## LaHf3N4 in P63/mmc, (10-13) surface
r2SCAN results
surface formation energy: 1.8 J/m^2

## TiFeNi6 in P4/mmm
r2SCAN results
V/N: 11 Å³/atom

## As4 Be1 Mg1 Si2 in I-4, #82
the RPA on formation and cohesion (on r2SCAN's orbitals) results
remark: from grey As
formation energy E_f at the RPA level: -0.32 eV/atom

## ZrPtPb in F-43m
r2SCAN results
volumetric mass density: 12.14 g cm⁻³
ΔE vs. competing phases: -80 meV per atom
atomisation energy per atom: 5.61 eV/atom

## Ga1 La2 Rh3 in R-3m, #166
r2SCAN results
shear modulus: 41 GPa
Young's modulus of elasticity: 110 GPa

## Nb2SbO6F in Imma
r2SCAN results
E_form: -2.4 eV/atom

## Nb1 Ru1 Si1 in Ima2, #46
r2SCAN results
volumetric mass density: 8.40 g cm⁻³
ΔE vs. competing phases: 20 meV per atom
atomisation energy per atom: 6.51 eV/atom
electronic density of states at the Fermi level N(EF): 0.63 per eV per atom

## Ga2 O7 Si2 in P21/c, #14
AFQMC on the volume (with the RPA's size correction and r2SCAN's curve) results
bulk modulus K calculated with AFQMC: 112.5 GPa
volume from auxiliary-field quantum Monte Carlo: 11.00 Å³/atom